Formula, Symmetry, System, Method, Remark, HSE06 exfoliation energy per unit area with many-body dispersion (MBD-FI) [meV Å⁻²]
In1 S3 Si1, "P3̄1m, no. 162", "scheme: MBD-FI, parts: layers", "HSE06+MBD-FI (on r2SCAN+rVV10's structures, with its gain from restacking)", -, 12.1
β-TeO₂, -, "scheme: MBD-FI, parts: layers", HSE06+MBD-FI (on r2SCAN+D4's structures), -, 19.4
Ta1 Te3, "Cmcm, no. 63", "scheme: MBD-FI, parts: layers", HSE06+MBD-FI (on r2SCAN+D4's structures), -, 27.59
Fe2 Ga2 S5, "P3̄m1, no. 164", "scheme: MBD-FI, parts: layers", HSE06+MBD-FI (on r2SCAN+rVV10's structures), -, 10.9
Br2 Mo1 O2, "Cc, no. 9", "scheme: MBD-FI, parts: layers", HSE06+MBD-FI (on r2SCAN+D4's structures), -, 10.4
Pb2HgO2I2, C2/m, "scheme: MBD-FI, parts: layers", HSE06+MBD-FI (on r2SCAN+rVV10's structures), -, 16.8
Hf1 Te5, "Cmcm, no. 63", "scheme: MBD-FI, parts: layers", HSE06+MBD-FI (on r2SCAN+rVV10's structures), -, 13.8
monoclinic GeAs, -, "scheme: MBD-FI, parts: layers", HSE06+MBD-FI (on r2SCAN+D4's structures), -, 17.6
Cr1 F1 O1, "Pmmn, no. 59", "scheme: MBD-FI, parts: layers", HSE06+MBD-FI (on r2SCAN+U+rVV10's structures), -, 21.8
Bi2Sn3Se6, R-3m, "scheme: MBD-FI, parts: layers", HSE06+MBD-FI (on r2SCAN+rVV10's structures), -, 12.5
CrNbSe5, P21/m, "scheme: MBD-FI, parts: layers", HSE06+MBD-FI (on r2SCAN+rVV10's structures), -, 24.2
Fe1 Nb1 Te3, "P2₁/m, no. 11", "scheme: MBD-FI, parts: layers", HSE06+MBD-FI (on r2SCAN+rVV10's structures), -, 22.4
Cr1 Nb1 Te5, "P2₁/m, no. 11", "scheme: MBD-FI, parts: layers", HSE06+MBD-FI (on r2SCAN+rVV10's structures), -, 22.9
Nb3 Se8 W1, "Cm, no. 8", "scheme: MBD-FI, parts: layers", HSE06+MBD-FI (on r2SCAN+rVV10's structures), -, 22.65
Br1 S1 Zr1, "Pmmn, no. 59", "scheme: MBD-FI, parts: layers", HSE06+MBD-FI (on r2SCAN+rVV10's structures), -, 15.2
Co1 Mn1 O4, "Pmc2₁, no. 26", "scheme: MBD-FI, parts: layers", HSE06+MBD-FI (on r2SCAN+U+rVV10's structures), -, 16.3
VS3, P21/m, "scheme: MBD-FI, parts: layers", HSE06+MBD-FI (on r2SCAN+rVV10's structures), -, 17.9
monoclinic NbTe₂, "C2/m, no. 12", "scheme: MBD-FI, parts: layers", HSE06+MBD-FI (on r2SCAN+D4's structures), -, 30.12
InVTe2O8, P21/c, "scheme: MBD-FI, parts: layers", HSE06+MBD-FI (on r2SCAN+U+rVV10's structures), -, 24.5
Sn3Te4, R-3m, "scheme: MBD-FI, parts: layers", HSE06+MBD-FI (on r2SCAN+rVV10's structures), -, 19.5
Ca1 P2 Sn2, "P6₃/mmc, no. 194", "scheme: MBD-FI, parts: layers", "HSE06+MBD-FI (on r2SCAN+rVV10's structures, with its gain from restacking)", -, 23.2
KHCO3, P21/c, "scheme: MBD-FI, parts: layers", HSE06+MBD-FI (on r2SCAN+rVV10's structures), unreliable with an alkali metal, 57.2
Bi2Sn2Te5, P-3m1, "scheme: MBD-FI, parts: layers", HSE06+MBD-FI (on r2SCAN+rVV10's structures), -, 14.2
PdTeSe, P3m1, "scheme: MBD-FI, parts: layers", HSE06+MBD-FI (on r2SCAN+rVV10's structures), -, 44.8